r²SCAN gives orthorhombic Pd4Sr3Zn4 (space group #71) a mean Bader charge on strontium atoms of 1.39 e, a mean Bader charge on palladium atoms of -1.04 e and a mean Bader charge on zinc atoms of -0.01 e.

r²SCAN gives tetragonal GaMgPt2Sr (space group #119) a mean Bader charge on strontium atoms of 1.42 e, a mean Bader charge on magnesium atoms of 1.57 e, a mean Bader charge on platinum atoms of -1.65 e and a mean Bader charge on gallium atoms of 0.32 e.

r²SCAN+rVV10 predicts that monoclinic C2H8N4O3 (space group #14) has a mean Bader charge on carbon atoms of 2.01 e, a mean Bader charge on hydrogen atoms of 0.54 e, a mean Bader charge on oxygen atoms of -1.29 e and a mean Bader charge on nitrogen atoms of -1.12 e.

r²SCAN predicts that EuVO2(SeO3)2 (space group P-1) has a mean Bader charge on europium atoms of 2.21 e, a mean Bader charge on vanadium atoms of 2.30 e, a mean Bader charge on selenium atoms of 2.13 e and a mean Bader charge on oxygen atoms of -1.10 e.

r²SCAN+rVV10 predicts that triclinic C31H16BF13N2 (space group #1) has a mean Bader charge on carbon atoms of 0.28 e, a mean Bader charge on hydrogen atoms of 0.07 e, a mean Bader charge on boron atoms of 2.43 e, a mean Bader charge on nitrogen atoms of -1.51 e and a mean Bader charge on fluorine atoms of -0.70 e.

r²SCAN gives Ag8Se6Si argyrodite (space group #31) a mean Bader charge on silver atoms of 0.31 e, a mean Bader charge on silicon atoms of 2.21 e and a mean Bader charge on selenium atoms of -0.78 e.

r²SCAN+rVV10 predicts that C14H8Br2N2O2Re (space group P-1) has a mean Bader charge on nitrogen atoms of -1.34 e, a mean Bader charge on hydrogen atoms of 0.10 e, a mean Bader charge on rhenium atoms of 1.53 e, a mean Bader charge on carbon atoms of 0.27 e, a mean Bader charge on oxygen atoms of -1.21 e and a mean Bader charge on bromine atoms of -0.50 e.

r²SCAN gives monoclinic NaH2PO4 (sodium dihydrogen phosphate) (space group #14) a mean Bader charge on sodium atoms of 0.91 e, a mean Bader charge on hydrogen atoms of 0.66 e, a mean Bader charge on phosphorus atoms of 3.87 e and a mean Bader charge on oxygen atoms of -1.53 e.

r²SCAN predicts that monoclinic InPd3Ti (space group #12) has a mean Bader charge on titanium atoms of 1.48 e, a mean Bader charge on palladium atoms of -0.67 e and a mean Bader charge on indium atoms of 0.53 e.

r²SCAN gives tetragonal B4ErNi (space group #139) a mean Bader charge on erbium atoms of 1.81 e, a mean Bader charge on nickel atoms of -0.11 e and a mean Bader charge on boron atoms of -0.42 e.

r²SCAN predicts that tetragonal NbPdW (space group #129) has a mean Bader charge on niobium atoms of 1.09 e, a mean Bader charge on tungsten atoms of -0.33 e and a mean Bader charge on palladium atoms of -0.76 e.

r²SCAN+rVV10 gives Pr3PtI3 (space group I4132) a mean Bader charge on praseodymium atoms of 1.56 e, a mean Bader charge on platinum atoms of -2.41 e and a mean Bader charge on iodine atoms of -0.76 e.

r²SCAN+U+rVV10 predicts that monoclinic Cl7CsTi2 (space group #11) has a mean Bader charge on cesium atoms of 0.89 e, a mean Bader charge on titanium atoms of 1.91 e and a mean Bader charge on chlorine atoms of -0.67 e.

r²SCAN gives cubic AuCuMgPd (space group #216) a mean Bader charge on magnesium atoms of 1.62 e, a mean Bader charge on palladium atoms of -0.72 e, a mean Bader charge on copper atoms of 0.17 e and a mean Bader charge on gold atoms of -1.06 e.

r²SCAN+rVV10 predicts that rhombohedral As3La8NS3 (space group #166) has a mean Bader charge on lanthanum atoms of 1.51 e, a mean Bader charge on arsenic atoms of -1.81 e, a mean Bader charge on nitrogen atoms of -1.88 e and a mean Bader charge on sulfur atoms of -1.55 e.

r²SCAN+U gives orthorhombic F5K2RbV (space group #71) a mean Bader charge on rubidium atoms of 0.90 e, a mean Bader charge on potassium atoms of 0.88 e, a mean Bader charge on vanadium atoms of 1.60 e and a mean Bader charge on fluorine atoms of -0.85 e.

r²SCAN gives orthorhombic Al5CuZr2 (space group #55) a mean Bader charge on zirconium atoms of 0.90 e, a mean Bader charge on copper atoms of -0.96 e and a mean Bader charge on aluminum atoms of -0.17 e.

r²SCAN predicts that cubic STeW (space group #216) has a mean Bader charge on tungsten atoms of 1.14 e, a mean Bader charge on tellurium atoms of -0.37 e and a mean Bader charge on sulfur atoms of -0.78 e.

r²SCAN predicts that cubic Zn2TiO4 (zinc orthotitanate) (space group #227) has a mean Bader charge on zinc atoms of 1.39 e, a mean Bader charge on titanium atoms of 2.24 e and a mean Bader charge on oxygen atoms of -1.25 e.

r²SCAN gives hexagonal AcAgHg (space group #187) a mean Bader charge on actinium atoms of 1.63 e, a mean Bader charge on silver atoms of -0.68 e and a mean Bader charge on mercury atoms of -0.95 e.

r²SCAN+rVV10 predicts that trigonal Au4Ba3Mg2Sr2 (space group #164) has a mean Bader charge on barium atoms of 1.20 e, a mean Bader charge on strontium atoms of 1.05 e, a mean Bader charge on magnesium atoms of 1.09 e and a mean Bader charge on gold atoms of -1.97 e.

r²SCAN predicts that DyCu3S3 (space group R-3) has a mean Bader charge on dysprosium atoms of 1.86 e, a mean Bader charge on copper atoms of 0.48 e and a mean Bader charge on sulfur atoms of -1.10 e.

r²SCAN+rVV10 predicts that CrZr6I12 (space group R-3) has a mean Bader charge on chromium atoms of -1.68 e, a mean Bader charge on zirconium atoms of 1.48 e and a mean Bader charge on iodine atoms of -0.60 e.

r²SCAN+rVV10 predicts that monoclinic AgBr4CsSr (space group #11) has a mean Bader charge on cesium atoms of 0.86 e, a mean Bader charge on silver atoms of 0.39 e, a mean Bader charge on strontium atoms of 1.61 e and a mean Bader charge on bromine atoms of -0.71 e.

r²SCAN gives orthorhombic AcCoSn2 (space group #63) a mean Bader charge on actinium atoms of 1.64 e, a mean Bader charge on cobalt atoms of -0.43 e and a mean Bader charge on tin atoms of -0.61 e.

r²SCAN predicts that tetragonal PtRhSi2Y (space group #129) has a mean Bader charge on yttrium atoms of 1.81 e, a mean Bader charge on rhodium atoms of -1.06 e, a mean Bader charge on platinum atoms of -2.36 e and a mean Bader charge on silicon atoms of 0.81 e.

r²SCAN gives tetragonal Ce2RuZn4 (space group #129) a mean Bader charge on cerium atoms of 1.23 e, a mean Bader charge on ruthenium atoms of -0.85 e and a mean Bader charge on zinc atoms of -0.40 e.

r²SCAN gives cubic Ca6IrPtSr2 (space group #225) a mean Bader charge on strontium atoms of 0.59 e, a mean Bader charge on calcium atoms of 1.08 e, a mean Bader charge on iridium atoms of -4.18 e and a mean Bader charge on platinum atoms of -3.46 e.

r²SCAN+U+rVV10 gives hexagonal Cl9Cs3Ti2 (space group #194) a mean Bader charge on cesium atoms of 0.88 e, a mean Bader charge on titanium atoms of 1.90 e and a mean Bader charge on chlorine atoms of -0.72 e.

r²SCAN predicts that orthorhombic AsNaO9W2 (space group #19) has a mean Bader charge on sodium atoms of 0.91 e, a mean Bader charge on tungsten atoms of 3.15 e, a mean Bader charge on arsenic atoms of 2.88 e and a mean Bader charge on oxygen atoms of -1.12 e.

r²SCAN+U predicts that Mn8O13F3 (space group P1) has a mean Bader charge on manganese atoms of 1.99 e, a mean Bader charge on oxygen atoms of -1.05 e and a mean Bader charge on fluorine atoms of -0.74 e.

r²SCAN gives orthorhombic CaSn3Sr (space group #63) a mean Bader charge on strontium atoms of 1.41 e, a mean Bader charge on calcium atoms of 1.37 e and a mean Bader charge on tin atoms of -0.93 e.